[r2SCAN+rVV10] amorphous WO3 with 4.1 OH per nm² (a model of tungsten's native oxide), reaction O-H* + HfI4 → O-HfI3* + HI, 1.46 nm² cell (remark: one patch of a glass that a learned potential made): QTAIM charge of the reacting Hf atom at the transition state = 2.29 e, QTAIM charge of the reacting I atom at the transition state = -0.15 e
[r2SCAN+rVV10] HfF4(100) facet, ligand transfer F* + SiCl2(CH3)2 → Cl* + SiFCl(CH3)2, which hands Cl to a top Hf atom (originally bonded to 6 F), 1.52 nm² cell: Bader atomic charge of the reacting hafnium atom in the transition-state structure = 2.90 e, Bader atomic charge of the reacting fluorine atom in the transition-state structure = -0.78 e, Bader atomic charge of the reacting silicon atom in the transition-state structure = 2.90 e, Bader atomic charge of the reacting chlorine atom in the transition-state structure = -0.66 e
[r2SCAN+rVV10] bare monoclinic HfO2(-111), etch step CF3I(g) → CF3 (on 1 Hf and 1 O) + I (on 2 Hf) (CF3I breaking its C-I bond), 1.31 nm² cell: Bader atomic charge of the reacting hafnium atom in the transition-state structure = 2.68 e, Bader atomic charge of the reacting oxygen atom in the transition-state structure = -1.14 e, Bader atomic charge of the reacting carbon atom in the transition-state structure = 2.13 e, Bader atomic charge of the reacting iodine atom in the transition-state structure = -0.33 e
[r2SCAN+rVV10] OH-terminated amorphous SiO2 (4.1 OH nm⁻²), reaction O-H* + HfCl4 → O-HfCl3* + HCl at a full inhibitor layer of tris(dimethylamino)(methyl)silane (bound by SiMe(NMe2)3 + H* → SiC5H15N2* + C2H7N; 1.4 per nm²), 1.45 nm² cell (remark: one patch of a glass that a learned potential made; the slab has a lower form): QTAIM charge of the reacting Hf atom at the transition state = 2.50 e, QTAIM charge of the reacting Cl atom at the transition state = -0.34 e
[r2SCAN+rVV10] bare Ru(0001), reaction HfCpCl3 → Hf(C5H5)Cl2* + Cl* (HfCpCl3 = trichloro(cyclopentadienyl)hafnium) at a full inhibitor layer of bis(dimethylamino)dimethylsilane (bound by SiMe2(NMe2)2 → SiC6H17N2* + ½ H2; 1.9 per nm²), less one molecule per cell,, 1.57 nm² cell: QTAIM charge of the reacting Hf atom at the transition state = 2.02 e, QTAIM charge of the reacting Cl atom at the transition state = -0.63 e
[r2SCAN+rVV10] bare W(110), reaction Hf(NEtMe)4 → Hf(NEtMe)3* + NEtMe* (Hf(NEtMe)4 = tetrakis(ethylmethylamido)hafnium) at a full inhibitor layer of bis(dimethylamino)dimethylsilane (bound by SiMe2(NMe2)2 → SiC4H12N* + C2H6N*; 1.3 per nm²), 1.48 nm² cell (remark: an unconfirmed saddle; the inhibitors move aside, over an unknown barrier): QTAIM charge of the reacting Hf atom at the transition state = 2.41 e, QTAIM charge of the reacting N atom at the transition state = -1.19 e
[r2SCAN+rVV10] β-Si3N4(0001) terminated with 6.0 NH2 and 6.0 NH groups per nm², reaction N-Hf(NH2)(NEtMe)2* + NH3 → N-Hf(NH2)2(NEtMe)* + HNEtMe (co-reactant's ligand exchange; following N-H* + Hf(NEtMe)4 → N-Hf(NEtMe)3* + HNEtMe and then N-Hf(NEtMe)3* + NH3 → N-Hf(NH2)(NEtMe)2* + HNEtMe; the grafted Hf is bonded to one NH and one NH2 of the surface), 1.50 nm² cell: qB(reacting Hf, TS) = 2.51 e, qB(reacting H, TS) = 0.48 e
[r2SCAN+rVV10] clean Co(0001) surface, reaction Hf(NMe2)4 → Hf(NMe2)3* + NMe2* (Hf(NMe2)4 = tetrakis(dimethylamido)hafnium) at a full inhibitor layer of (dimethylamino)trimethylsilane (bound by SiMe3(NMe2) → SiC5H14N* + ½ H2; 2.0 per nm²), less one molecule per cell,, 1.47 nm² cell (remark: an unconfirmed saddle; the inhibitors move aside, over an unknown barrier): QTAIM charge of the reacting Hf atom at the transition state = 2.22 e, QTAIM charge of the reacting N atom at the transition state = -1.10 e
[r2SCAN+rVV10] clean Cu(111) surface, reaction HfCp(NMe2)3 → Hf(C5H5)(NMe2)2* + NMe2* (HfCp(NMe2)3 = (cyclopentadienyl)tris(dimethylamido)hafnium) at a full inhibitor layer of 2,2,6,6-tetramethyl-3,5-heptanedione (enol) (bound by Hthd → C11H19O2* + ½ H2; 1.3 per nm²), 1.48 nm² cell (remark: an unconfirmed saddle; the inhibitors move aside, over an unknown barrier): QTAIM charge of the reacting Hf atom at the transition state = 2.23 e, QTAIM charge of the reacting N atom at the transition state = -1.17 e
[r2SCAN+rVV10] bare TiN(100), reaction Hf(NEtMe)4 → Hf(NEtMe)3* + NEtMe* (dissociative adsorption), 1.16 nm² cell (remark: crowded by its periodic images): qB(reacting Hf, TS) = 2.23 e, qB(reacting N, TS) = -1.20 e
[r2SCAN+rVV10] bare (001) face of TiSi2 in the C54 structure (Strukturbericht notation), reaction HfCl4 → HfCl3* + Cl* at a full inhibitor layer of acetylacetone (enol) (bound by Hacac → C5H7O2* + H*; 2.6 per nm²), 1.57 nm² cell (remark: an unconfirmed saddle; other bonds change too; the inhibitors move aside, over an unknown barrier; the slab has a lower form): QTAIM charge of the reacting Hf atom at the transition state = 2.31 e, QTAIM charge of the reacting Cl atom at the transition state = -0.68 e
[r2SCAN+rVV10] clean NiSi(010) (Pnma setting, b the shortest axis), reaction HfCl4 → HfCl3* + Cl* at a full inhibitor layer of (dimethylamino)trimethylsilane (bound by SiMe3(NMe2) → SiC5H14N* + ½ H2; 0.9 per nm²), 1.13 nm² cell (remark: the slab has a lower form): QTAIM charge of the reacting Hf atom at the transition state = 2.11 e, QTAIM charge of the reacting Cl atom at the transition state = -0.68 e